{"compound": "V_O–F complex near the a-HfO2/a-InGaZnO4 interface", "system": "0.8 Å deep in a-InGaZnO4, measured from interface 1", "method": "HISS", "remark": "one site in one model; a nearby site is lower; a lower state of another sort isn't counted; includes a wider rearrangement of the stack; a lower structure may be missing; not checked against measurements", "E_bind of F (isolated-atom reference, positive = stable against loss of the atom), E_F at the amorphous InGaZnO4 VBM [eV]": 0.68, "binding energy of F relative to a free F atom (positive if bound), Fermi level at midgap of amorphous InGaZnO4 [eV]": 2.46, "energy required to remove the F atom to a free atom, with the Fermi level at the CBM of amorphous InGaZnO4 [eV]": 4.23}
{"compound": "Al on Ga's site with added F near the interface of amorphous SiO2 on amorphous InGaZnO4 (model 2)", "system": "4.1 Å into the amorphous InGaZnO4 from interface 1", "method": "HISS", "remark": "one site in one model; includes a wider rearrangement of the stack; not checked against measurements", "E_bind of F (isolated-atom reference, positive = stable against loss of the atom), E_F at the amorphous InGaZnO4 VBM [eV]": 3.72, "binding energy of F relative to a free F atom (positive if bound), Fermi level at midgap of amorphous InGaZnO4 [eV]": 2.10, "energy required to remove the F atom to a free atom, with the Fermi level at the CBM of amorphous InGaZnO4 [eV]": 3.87}
{"compound": "near-interface Si2O≡Si• center with added F in SiO2/Si(001)", "system": "distance from interface 1 into the Si: 1.3 Å", "method": "HISS", "remark": "one site in one model; the site was built around H, so may be tight; a lower structure may be missing; not checked against measurements", "fluorine binding energy (positive when bound, relative to the free atom) for a charge-conserving reaction at q = 0 [eV]": 6.32, "binding energy E_b with respect to a free F atom (E_F at the Si VBM, E_b > 0 if bound) [eV]": 5.92, "F binding energy with respect to the isolated atom, Fermi energy at the centre of the Si band gap (positive if binding is favourable) [eV]": 6.32, "binding energy E_b with respect to a free F atom (E_F at the Si CBM, E_b > 0 if bound) [eV]": 6.32}
{"compound": "an O vacancy with added F near the interface of amorphous HfO2 on amorphous In3GaZn2O8", "system": "2.9 Å into the amorphous In3GaZn2O8 from interface 1", "method": "r2SCAN", "remark": "one site in one model; includes a wider rearrangement of the stack; a lower structure may be missing; not checked against measurements", "E_bind of F (isolated-atom reference, positive = stable against loss of the atom), E_F at the amorphous In3GaZn2O8 VBM [eV]": 3.65, "binding energy of F relative to a free F atom (positive if bound), Fermi level at midgap of amorphous In3GaZn2O8 [eV]": 4.24, "energy required to remove the F atom to a free atom, with the Fermi level at the CBM of amorphous In3GaZn2O8 [eV]": 4.83}
{"compound": "Al substituting for Ga, with F added, near the a-Al2O3/a-InGaZnO4 interface", "system": "2.2 Å deep in a-InGaZnO4, measured from interface 1", "method": "HISS", "remark": "one site in one model; not checked against measurements", "fluorine binding energy (positive when bound, relative to the free atom) for a charge-conserving reaction at q = 0 [eV]": 1.99}
{"compound": "C dangling bond (backed by three Si, a C adatom over a second-layer C) with added F near the interface of SiO2 on the polar faces of 4H-SiC", "system": "a-SiO2, 0.4 Å from interface 1 with the Si-terminated (0001) face of 4H-SiC", "method": "r2SCAN", "remark": "one site in one model; the site was built around H, so may be tight; a lower structure may be missing; not checked against measurements", "fluorine binding energy (positive when bound, relative to the free atom) for a charge-conserving reaction at q = 0 [eV]": 4.77, "BE vs. free F atom (E_F at 4H-SiC VB edge, positive = bound) [eV]": 2.77, "binding energy with respect to free atomic fluorine for a mid-gap Fermi level in 4H-SiC (positive means favourable) [eV]": 4.07, "F binding energy E_b (free-atom reference, positive if bound, E_F at the 4H-SiC CBM) [eV]": 4.77}
{"compound": "Ge dangling bond (backed by three Ge) with added F near the interface of nitrided GeO2 on Ge(001)", "system": "distance from interface 1 into the Ge: 0.9 Å", "method": "HSE06", "remark": "one site in one model; the site was built around H, so may be tight; a lower structure may be missing; not checked against measurements", "fluorine binding energy (positive when bound, relative to the free atom) for a charge-conserving reaction at q = 0 [eV]": 4.24, "binding energy E_b with respect to a free F atom (E_F at the Ge VBM, E_b > 0 if bound) [eV]": 4.24, "F binding energy with respect to the isolated atom, Fermi energy at the centre of the Ge band gap (positive if binding is favourable) [eV]": 3.92, "binding energy E_b with respect to a free F atom (E_F at the Ge CBM, E_b > 0 if bound) [eV]": 3.58}
{"compound": "an O vacancy with added F near the interface of amorphous HfO2 on amorphous InGa3Zn2O8", "system": "1.4 Å into the amorphous InGa3Zn2O8 from interface 1", "method": "HISS", "remark": "one site in one model; includes a wider rearrangement of the stack; a lower structure may be missing; not checked against measurements", "E_bind of F (isolated-atom reference, positive = stable against loss of the atom), E_F at the amorphous InGa3Zn2O8 VBM [eV]": 0.96, "binding energy of F relative to a free F atom (positive if bound), Fermi level at midgap of amorphous InGa3Zn2O8 [eV]": 2.86}